Simulation summary

We ran PBE on alpha-titanium (+3.6% shear deformation between [0001] and [1-100]) and found that its D(E) averaged from about 0.2 eV below to about 0.2 eV above EF is 1.067 states/eV per atom and its ⟨vF⟩ is 2.693 10⁵ m/s.